| Formula | Space group | Theory | Remark | Mixing energy relative to CsZn2BO3Cl2 and CsCd2BO3Cl2 in the R32 structure [meV/atom] |
|---|---|---|---|---|
| CsZnCdBO3Cl2 | R3, rhombohedral | PBEsol0 | doubtful: it includes the strain energy of another functional's geometry | -1.149 |